r²SCAN predicts that an O vacancy holding two H (charge +1; as two H on metals; the missing O was bonded to 2 In, 1 Ga and 1 Zn; nearest metals Ga at 1.7 Å, Zn at 2.0 Å, In at 2.6 Å, In at 2.9 Å and Ga at 3.1 Å) in amorphous InGaZnO4 of low density (5.53 g/cm³) (remark: not checked against measurements; a learned potential made the glass; the structure isn't a minimum in HSE06; this form is never the stable one in HSE06) has a square root of the second central moment of the full EPR spectrum due to In, Ga and H hyperfine interactions of 17.3 mT, a standard deviation of the full EPR spectrum due to In, Ga and H hyperfine splittings excluding the largest-contributing nucleus of 6.3 mT and a PR_spin (fraction of cell, ≈170 atoms) of 0.022.
r²SCAN predicts that an O vacancy (charge +1; the missing O was bonded to 3 In and 1 Ga; nearest metals Ga at 1.5 Å, In at 1.9 Å, In at 2.3 Å, In at 2.9 Å and Ga at 3.7 Å) in amorphous In-Ga-Zn oxide (In:Ga:Zn = 3:2:1) (remark: not checked against measurements; a learned potential made the glass; this form is never the stable one in HSE06) has a square root of the second central moment of the full EPR spectrum due to In, Ga and H hyperfine interactions of 89.5 mT, a standard deviation of the full EPR spectrum due to In, Ga and H hyperfine splittings excluding the largest-contributing nucleus of 37.9 mT and a PR_spin (fraction of cell, ≈170 atoms) of 0.058.
HSE06 on r2SCAN geometries gives an O vacancy (charge +1; the missing O was bonded to 4 In; nearest metals In at 1.9 Å, In at 2.1 Å, In at 2.5 Å, Zn at 2.9 Å and In at 2.9 Å) in In-Zn-O in the amorphous phase (In:Zn at. ratio 1:2) (remark: not checked against measurements; a learned potential made the glass; it may ionize in a larger cell; this form is never the stable one in HSE06) a square root of the second central moment of the full EPR spectrum due to In, Ga and H hyperfine interactions of 232.3 mT, a standard deviation of the full EPR spectrum due to In, Ga and H hyperfine splittings excluding the largest-contributing nucleus of 104.7 mT and a PR_spin (fraction of cell, ≈160 atoms) of 0.065.
r²SCAN predicts that interstitial H (charge 0; as H on metal; nearest metals Ga at 1.8 Å, Ga at 2.2 Å, Ga at 2.6 Å, Ga at 2.8 Å and Ga at 3.4 Å) in amorphous Ga2O3 (remark: not checked against measurements; a learned potential made the glass; this form is never the stable one in HSE06) has a square root of the second central moment of the full EPR spectrum due to In, Ga and H hyperfine interactions of 19.0 mT, a standard deviation of the full EPR spectrum due to In, Ga and H hyperfine splittings excluding the largest-contributing nucleus of 8.8 mT and a PR_spin (fraction of cell, ≈180 atoms) of 0.019.
LAK on r2SCAN geometries gives an O vacancy holding one H (charge 0; as H on metal; the missing O was bonded to 2 Ga and 1 Zn; nearest metals Zn at 1.6 Å, Ga at 1.8 Å, Zn at 3.0 Å, Ga at 3.0 Å and Zn at 3.4 Å) in Ga-Zn-O in the amorphous phase (Ga:Zn at. ratio 1:2) (remark: not checked against measurements; a learned potential made the glass; this form is never the stable one in HSE06) a square root of the second central moment of the full EPR spectrum due to In, Ga and H hyperfine interactions of 43.9 mT, a standard deviation of the full EPR spectrum due to In, Ga and H hyperfine splittings excluding the largest-contributing nucleus of 1.1 mT and a PR_spin (fraction of cell, ≈160 atoms) of 0.051.
r²SCAN gives an O vacancy (charge +1; the missing O was bonded to 2 Ga and 1 Zn; nearest metals Ga at 1.8 Å, Zn at 2.2 Å, Ga at 2.3 Å, Zn at 3.1 Å and Ga at 3.1 Å) in amorphous In-Ga-Zn oxide (In:Ga:Zn = 1:3:6) (remark: not checked against measurements; a learned potential made the glass; it may ionize in a larger cell; this form is never the stable one in HSE06) a square root of the second central moment of the full EPR spectrum due to In, Ga and H hyperfine interactions of 105.6 mT, a standard deviation of the full EPR spectrum due to In, Ga and H hyperfine splittings excluding the largest-contributing nucleus of 7.6 mT and a PR_spin (fraction of cell, ≈150 atoms) of 0.032.
LAK on r2SCAN geometries gives an O vacancy holding one H (charge 0; as H on metal; the missing O was bonded to 2 In and 1 Ga; nearest metals In at 2.0 Å, In at 2.1 Å, In at 3.4 Å, In at 3.5 Å and In at 3.7 Å) in amorphous In-Ga oxide (In:Ga = 3:1) (remark: not checked against measurements; a learned potential made the glass; this form is never the stable one in HSE06) a square root of the second central moment of the full EPR spectrum due to In, Ga and H hyperfine interactions of 297.9 mT, a standard deviation of the full EPR spectrum due to In, Ga and H hyperfine splittings excluding the largest-contributing nucleus of 147.5 mT and a PR_spin (fraction of cell, ≈180 atoms) of 0.039.
r²SCAN predicts that interstitial H (charge 0; as H on metal; nearest metals Zn at 1.7 Å, Zn at 1.8 Å, Zn at 3.0 Å, Zn at 3.2 Å and Zn at 3.3 Å) in Ga-Zn-O in the amorphous phase (Ga:Zn at. ratio 1:5) (remark: not checked against measurements; a learned potential made the glass; this form is never the stable one in HSE06) has a square root of the second central moment of the full EPR spectrum due to In, Ga and H hyperfine interactions of 10.4 mT, a standard deviation of the full EPR spectrum due to In, Ga and H hyperfine splittings excluding the largest-contributing nucleus of 0.3 mT and a PR_spin (fraction of cell, ≈150 atoms) of 0.064.
LAK on r2SCAN geometries gives an O vacancy (charge +1; the missing O was bonded to 2 Ga and 1 Zn; nearest metals Zn at 1.8 Å, Ga at 1.8 Å, Ga at 2.9 Å, Ga at 3.2 Å and Ga at 3.2 Å) in amorphous oxide with a metal composition of In:Ga:Zn = 1:2:1 (remark: not checked against measurements; a learned potential made the glass; this form is never the stable one in HSE06) a square root of the second central moment of the full EPR spectrum due to In, Ga and H hyperfine interactions of 90.4 mT, a standard deviation of the full EPR spectrum due to In, Ga and H hyperfine splittings excluding the largest-contributing nucleus of 6.7 mT and a PR_spin (fraction of cell, ≈170 atoms) of 0.034.
r²SCAN gives an O vacancy (charge +1; the missing O was bonded to 2 In and 1 Ga; nearest metals Ga at 1.9 Å, In at 2.0 Å, In at 2.7 Å, In at 3.3 Å and In at 3.5 Å) in amorphous In-Ga oxide (In:Ga = 2:1) (remark: not checked against measurements; a learned potential made the glass; it may ionize in a larger cell; this form is never the stable one in HSE06) a square root of the second central moment of the full EPR spectrum due to In, Ga and H hyperfine interactions of 114.4 mT, a standard deviation of the full EPR spectrum due to In, Ga and H hyperfine splittings excluding the largest-contributing nucleus of 51.9 mT and a PR_spin (fraction of cell, ≈180 atoms) of 0.052.
LAK on r2SCAN geometries gives an O vacancy (charge +1; the missing O was bonded to 1 In and 2 Ga; nearest metals In at 1.2 Å, Ga at 2.6 Å, Ga at 3.1 Å, Ga at 3.3 Å and Zn at 3.4 Å) in amorphous In-Ga-Zn oxide (In:Ga:Zn = 1:4:1) (remark: not checked against measurements; a learned potential made the glass; this form is never the stable one in HSE06) a square root of the second central moment of the full EPR spectrum due to In, Ga and H hyperfine interactions of 871.0 mT, a standard deviation of the full EPR spectrum due to In, Ga and H hyperfine splittings excluding the largest-contributing nucleus of 6.5 mT and a PR_spin (fraction of cell, ≈170 atoms) of 0.021.
LAK on r2SCAN geometries predicts that an O vacancy (charge +1) in amorphous oxide with a metal composition of In:Ga:Zn = 3:1:2 (remark: not checked against measurements; a learned potential made the glass; such forms are almost never the stable ones; most sites may ionize in a larger cell; some sites aren't minima in HSE06) has a square root of the second central moment of the full In, Ga and H EPR hyperfine pattern (mean over 17 sites) of 232.8 mT, an rms width of the whole ESR spectrum from In, Ga and H hyperfine splittings (smallest of 17 sites) of 22.7 mT, a square root of the second central moment of the full In, Ga and H EPR hyperfine pattern, maximum over 17 sites of 609.4 mT and a 1σ scatter over 17 sites in the square root of the second central moment of the full ESR spectrum from In, Ga and H hyperfine splittings of 172.8 mT.
LAK on r2SCAN geometries gives an O vacancy (charge +1; the missing O was bonded to 2 Ga and 1 Zn; nearest metals Ga at 1.9 Å, Ga at 1.9 Å, Ga at 3.5 Å, Ga at 3.6 Å and Zn at 3.6 Å) in amorphous Ga-Zn oxide (Ga:Zn = 1:1) (remark: not checked against measurements; a learned potential made the glass; the structure isn't a minimum in HSE06; this form is never the stable one in HSE06) a square root of the second central moment of the full EPR spectrum due to In, Ga and H hyperfine interactions of 65.3 mT, a standard deviation of the full EPR spectrum due to In, Ga and H hyperfine splittings excluding the largest-contributing nucleus of 22.3 mT and a PR_spin (fraction of cell, ≈160 atoms) of 0.046.
HSE06 on r2SCAN geometries gives interstitial H (charge 0; as H on metal; nearest metals Zn at 1.7 Å, Zn at 2.3 Å, In at 2.7 Å, Ga at 2.7 Å and Zn at 3.0 Å) in amorphous oxide with a metal composition of In:Ga:Zn = 1:1:2 (remark: not checked against measurements; a learned potential made the glass; this form is never the stable one in HSE06) a square root of the second central moment of the full EPR spectrum due to In, Ga and H hyperfine interactions of 21.0 mT, a standard deviation of the full EPR spectrum due to In, Ga and H hyperfine splittings excluding the largest-contributing nucleus of 9.2 mT and a PR_spin (fraction of cell, ≈160 atoms) of 0.028.
LAK on r2SCAN geometries gives an O vacancy (charge +1) in amorphous oxide with a metal composition of In:Ga:Zn = 10:1:1 (remark: not checked against measurements; a learned potential made the glass; such forms are almost never the stable ones; some sites may ionize in a larger cell; some sites ionize in HSE06) a square root of the second central moment of the full In, Ga and H EPR hyperfine pattern (mean over 9 sites) of 222.4 mT, an rms width of the whole ESR spectrum from In, Ga and H hyperfine splittings (smallest of 9 sites) of 43.4 mT, a square root of the second central moment of the full In, Ga and H EPR hyperfine pattern, maximum over 9 sites of 484.1 mT and a 1σ scatter over 9 sites in the square root of the second central moment of the full ESR spectrum from In, Ga and H hyperfine splittings of 150.8 mT.
LAK on r2SCAN geometries gives an O vacancy holding one H (charge 0; as H on metal; the missing O was bonded to 2 In and 2 Zn; nearest metals In at 1.9 Å, In at 2.2 Å, Zn at 2.3 Å, Zn at 2.5 Å and In at 3.5 Å) in amorphous oxide with a metal composition of In:Ga:Zn = 1:1:4 (remark: not checked against measurements; a learned potential made the glass; it may ionize in a larger cell; this form is never the stable one in HSE06) a square root of the second central moment of the full EPR spectrum due to In, Ga and H hyperfine interactions of 264.7 mT, a standard deviation of the full EPR spectrum due to In, Ga and H hyperfine splittings excluding the largest-contributing nucleus of 97.6 mT and a PR_spin (fraction of cell, ≈160 atoms) of 0.056.
LAK on r2SCAN geometries predicts that interstitial H (charge 0; as H on metal; nearest metals Ga at 2.2 Å, Ga at 2.9 Å, In at 3.1 Å, Ga at 3.3 Å and Ga at 3.3 Å) in In-Ga-O in the amorphous phase (In:Ga at. ratio 1:5) (remark: not checked against measurements; a learned potential made the glass; the structure isn't a minimum in HSE06; this form is never the stable one in HSE06) has a square root of the second central moment of the full EPR spectrum due to In, Ga and H hyperfine interactions of 24.5 mT, a standard deviation of the full EPR spectrum due to In, Ga and H hyperfine splittings excluding the largest-contributing nucleus of 6.3 mT and a PR_spin (fraction of cell, ≈180 atoms) of 0.015.
HSE06 on r2SCAN geometries predicts that interstitial H (charge 0; as H on metal; nearest metals Zn at 1.7 Å, In at 2.0 Å, Zn at 2.8 Å, Zn at 2.9 Å and Zn at 3.0 Å) in amorphous oxide with a metal composition of In:Ga:Zn = 2:1:3 (remark: not checked against measurements; a learned potential made the glass; the structure isn't a minimum in HSE06; this form is never the stable one in HSE06) has a square root of the second central moment of the full EPR spectrum due to In, Ga and H hyperfine interactions of 22.7 mT, a standard deviation of the full EPR spectrum due to In, Ga and H hyperfine splittings excluding the largest-contributing nucleus of 15.0 mT and a PR_spin (fraction of cell, ≈160 atoms) of 0.047.
HSE06 on r2SCAN geometries predicts that an O vacancy holding one H (charge 0; as H on metal; the missing O was bonded to 2 Ga and 1 Zn; nearest metals Ga at 1.7 Å, Zn at 1.9 Å, Ga at 1.9 Å, Ga at 2.9 Å and Zn at 3.5 Å) in amorphous oxide with a metal composition of In:Ga:Zn = 1:3:2 (remark: not checked against measurements; a learned potential made the glass; this form is never the stable one in HSE06) has a square root of the second central moment of the full EPR spectrum due to In, Ga and H hyperfine interactions of 96.2 mT, a standard deviation of the full EPR spectrum due to In, Ga and H hyperfine splittings excluding the largest-contributing nucleus of 20.7 mT and a PR_spin (fraction of cell, ≈170 atoms) of 0.037.
HSE06 on r2SCAN geometries gives an O vacancy holding two H (charge +1; as two H on metals; the missing O was bonded to 2 In and 1 Zn; nearest metals Zn at 1.8 Å, In at 2.1 Å, In at 2.2 Å, In at 3.2 Å and In at 3.4 Å) in In-Zn-O in the amorphous phase (In:Zn at. ratio 1:1) (remark: not checked against measurements; a learned potential made the glass; the structure isn't a minimum in HSE06; this form is never the stable one in HSE06) a square root of the second central moment of the full EPR spectrum due to In, Ga and H hyperfine interactions of 16.5 mT, a standard deviation of the full EPR spectrum due to In, Ga and H hyperfine splittings excluding the largest-contributing nucleus of 10.9 mT and a PR_spin (fraction of cell, ≈160 atoms) of 0.065.
HSE06 on r2SCAN geometries gives an O vacancy (charge +1; the missing O was bonded to 1 In, 1 Ga and 1 Zn; nearest metals Ga at 1.8 Å, In at 2.3 Å, Zn at 2.6 Å, Ga at 3.4 Å and Zn at 3.5 Å) in amorphous oxide with a metal composition of In:Ga:Zn = 2:1:1 (remark: not checked against measurements; a learned potential made the glass; it may ionize in a larger cell; this form is never the stable one in HSE06) a square root of the second central moment of the full EPR spectrum due to In, Ga and H hyperfine interactions of 93.2 mT, a standard deviation of the full EPR spectrum due to In, Ga and H hyperfine splittings excluding the largest-contributing nucleus of 56.0 mT and a PR_spin (fraction of cell, ≈170 atoms) of 0.038.
LAK on r2SCAN geometries gives an O vacancy (charge +1; the missing O was bonded to 3 Ga; nearest metals Ga at 1.9 Å, Ga at 2.1 Å, Ga at 2.2 Å, Zn at 2.9 Å and Ga at 3.0 Å) in Ga-Zn-O in the amorphous phase (Ga:Zn at. ratio 5:1) (remark: not checked against measurements; a learned potential made the glass; it may ionize in a larger cell; this form is never the stable one in HSE06) a square root of the second central moment of the full EPR spectrum due to In, Ga and H hyperfine interactions of 76.7 mT, a standard deviation of the full EPR spectrum due to In, Ga and H hyperfine splittings excluding the largest-contributing nucleus of 13.6 mT and a PR_spin (fraction of cell, ≈170 atoms) of 0.058.
HSE06 on r2SCAN geometries gives an O vacancy (charge +1; the missing O was bonded to 1 In, 1 Ga and 1 Zn; nearest metals In at 1.9 Å, Zn at 2.3 Å, Ga at 2.6 Å, In at 3.0 Å and In at 3.2 Å) in amorphous oxide with a metal composition of In:Ga:Zn = 2:3:1 (remark: not checked against measurements; a learned potential made the glass; this form is never the stable one in HSE06) a square root of the second central moment of the full EPR spectrum due to In, Ga and H hyperfine interactions of 720.9 mT, a standard deviation of the full EPR spectrum due to In, Ga and H hyperfine splittings excluding the largest-contributing nucleus of 12.1 mT and a PR_spin (fraction of cell, ≈170 atoms) of 0.019.
LAK on r2SCAN geometries gives an O vacancy (charge +1) in In-Ga-O in the amorphous phase (In:Ga at. ratio 1:2) (remark: not checked against measurements; a learned potential made the glass; such forms are almost never the stable ones; some sites may ionize in a larger cell) a square root of the second central moment of the full In, Ga and H EPR hyperfine pattern (mean over 25 sites) of 172.7 mT, an rms width of the whole ESR spectrum from In, Ga and H hyperfine splittings (smallest of 25 sites) of 54.8 mT, a square root of the second central moment of the full In, Ga and H EPR hyperfine pattern, maximum over 25 sites of 646.9 mT and a 1σ scatter over 25 sites in the square root of the second central moment of the full ESR spectrum from In, Ga and H hyperfine splittings of 147.8 mT.